First-principles data

Pd2AuCu [P4/mmm, No. 123]
functional: r2SCAN-L
enthalpy of formation: -0.09 eV per atom

Hf4PbSiAs6 [I-42m]
functional: PET-OMat-S (machine-learned potential)
single-crystal elastic constant C44: 32.04 GPa
Poisson's ratio from the Hill-averaged bulk and shear moduli: 0.301
polycrystalline longitudinal elastic wave velocity v_l: 4.192 km s⁻¹
S-wave velocity of the polycrystalline material: 2.238 km s⁻¹
Debye temperature Θ_D from the average sound velocity: 275.1 K

AlGaAsSb [Cc, No. 9]
functional: HISS
calculated energy band gap: 1.96 eV

InAlS2 [C2/c, No. 15], at the lattice parameters of InAlSe2
functional: HISS
calculated energy band gap: 1.48 eV

Sn4PbGeSi2 [Cm]
functional: DFT (r2SCAN)
enthalpy of formation: 0.17 eV per atom

CaWO4 [I41/a, No. 88], +0.75% isotropic strain within the (001) plane
functional: RS-DDH
calculated direct band gap: 6.706 eV

HfSeS [P2/m, No. 10]
functional: rVV10
highest Gamma-point phonon wavenumber of the calculated cell: 299.9 cm-1
alloy formation enthalpy from the P-3m1 parent compounds HfS2 and HfSe2: 3.484 meV atom⁻¹

NbCu2 [I4/mmm, No. 139]
functional: SevenNet-0 (machine-learned potential)
minimum optical phonon frequency ω_min at the Γ point (imaginary modes negative): 120.6 cm-1